Nb2CS MAX phase, dilute substitutional titanium on the niobium site
functional: r2SCAN meta-GGA
remark: with a chemical potential of -0.28 eV for the replaced atom
heat of solution ΔH_sol from the pure element: -1.45 eV

(010)-oriented Sr2YTaO6 surface (space group P21/c), O-terminated, with O and SrO beneath
functional: r2SCAN meta-GGA
specific surface energy: 1.29 J/m^2

LiNbO3-type ZnGeO3 (space group R3c), neutral germanium monovacancy, germanium-rich environment
functional: r2SCAN meta-GGA
formation enthalpy: 9.95 eV

rock-salt MgO, lithium–vacancy defect pair (Li_Mg–V_Mg)
functional: HSE06 hybrid DFT
remark: the host may rearrange around Li_Mg–v_Mg(+1)
association energy for (Li_Mg–V_Mg)^+ formed from Li_Mg^0 + V_Mg^+ (positive means attraction): 1.16 eV

V0.476Ti0.524Te2 (space group P-3m1), random alloy
functional: r2SCAN+rVV10
enthalpy of mixing: -4.2 meV per atom
Ω (regular solution model): -0.051 eV per shared site
total spin moment per atom: 0.25 μ_B/atom
calculated density: 6.33 g cm⁻³
relative volume deviation from Vegard's law: 0.0 %

BaHgSe2 (space group Pmc21), substitutional fluorine on the selenium site, at (0.5, 0.02, 0.28) on the 2b Wyckoff position
functional: r2SCAN+rVV10 with HSE06 band edges
transition level (+/-) above Ev: 1.06 eV
transition level (+/-) below Ec: 0.50 eV

(010)-oriented Ca2MgAl2Si3O12 surface (space group P-1), terminated by 2 O, with MgAlO2 beneath, from the bulk band edges
functional: r2SCAN meta-GGA
electron affinity (EA): 1.80 eV

K5AgO2S (space group P4/mmm), oxygen monovacancy
functional: r2SCAN+rVV10 with HSE06 band edges
remark: further charges may be stable
spectral width of the emission at room temperature (e⁻ capture, initial q = +1): 0.43 eV

BaBiSbO6 (space group P-31c), oxygen monovacancy
functional: r2SCAN with HSE06 band edges
remark: further charges may be stable
double donor level (2+/+) above Ev: 1.57 eV
double donor level (2+/+) below Ec: 1.79 eV
donor level (+/0) above Ev: 1.86 eV
donor level (+/0) below Ec: 1.50 eV

Ga4SiO8 (space group C2/m), substitutional chlorine on the oxygen site, 4i site, fractional coordinates 0.35, 0, 0.54, growth regime where this defect forms most readily
functional: r2SCAN with HSE06 band edges
energy of defect formation with the Fermi level at the gap centre: 1.18 eV

LiTlS (space group P4/nmm), substitutional magnesium on the lithium site
functional: HSE06 hybrid DFT
donor level (+/0) above Ev: 1.51 eV
donor level (+/0) below Ec: 0.00 eV

chalcopyrite BeSiN2, substitutional carbon on the nitrogen site, under the most favorable growth conditions for the defect
functional: r2SCAN with HSE06 band edges
E_form at the VBM (q = +3): 1.15 eV
E_form at the VBM (q = +2): 1.17 eV
E_form at the VBM (q = +1): 1.57 eV
E_form at the VBM (q = 0): 2.55 eV
E_form at the VBM (q = -1): 4.86 eV

PtS (space group P42/m)
functional: r2SCAN with HSE06 band edges
remark: only lower bounds
p-type Fermi-level pinning energy relative to the valence band maximum: -1.10 eV
n-type Fermi-level limit below the conduction band edge: -0.50 eV

(10-1)-oriented BaAuSbTe3 surface (space group P21/m), Ba-terminated, with Te beneath, from the bulk band edges
functional: HSE06 hybrid DFT
ionisation energy: 3.18 eV

(001)-oriented BaNbF7 surface (space group P21/m), F-terminated, with F beneath, from the bulk band edges
functional: HSE06 hybrid DFT
ionisation energy: 10.99 eV

Hf3O3N2 (space group Cmcm), interstitial H
functional: DD-RSH-CAM
remark: further charges may be stable
transition level (+/-) above Ev: 3.47 eV
transition level (+/-) below Ec: 1.95 eV

Cd3BeS4 (space group P-43m), In on Cd's site
functional: HSE06 hybrid DFT
remark: further charges may be stable
donor level (+/0) above Ev: 2.72 eV
donor level (+/0) below Ec: 0.04 eV

wurtzite ZnO (space group P63mc), magnesium–vacancy defect pair (Mg_Zn–V_Zn)
functional: HSE06 hybrid DFT
remark: shallow levels aren't counted
highest stable q: 1 e
most negative stable charge state: -2 e

SrAl2O4 (space group P21), substitutional lanthanum on the strontium site, lattice site 2a (0.2 0 0.03), growth environment most favourable for its incorporation
functional: r2SCAN with HSE06 band edges
remark: further charges may be stable
E_form at the VBM (q = +1): -4.08 eV

Sr2CaP2 (space group Ibam), substitutional oxygen on the phosphorus site
functional: r2SCAN+rVV10 with HSE06 band edges
emission FWHM at room temperature for hole capture in charge state 0: 0.39 eV

(0001)-oriented NbMn2 surface (space group P63/mmc), terminated by half a layer of Mn, with Nb beneath
functional: r2SCAN meta-GGA
vacuum work function: 3.53 eV

(101)-oriented GaAl3O6 surface (space group P-1), GaAl-terminated, with 2 O beneath
functional: r2SCAN meta-GGA
position of filled surface states above the valence band edge: 0.49 eV
mean in-plane tensile surface stress: -2.6 N/m

Ba2LaSbO6 (space group R-3), substitutional magnesium on the lanthanum site, under the most favorable growth conditions for the defect
functional: r2SCAN with HSE06 band edges
energy of defect formation with the Fermi level at the gap centre: -0.43 eV

α-GeTe (space group R3m), chlorine interstitial defect
functional: r2SCAN+rVV10 with HSE06 band edges
no. of unpaired electrons for defect charge +1: 0.00
no. of unpaired electrons for defect charge 0: 1
no. of unpaired electrons for defect charge -1: 0.00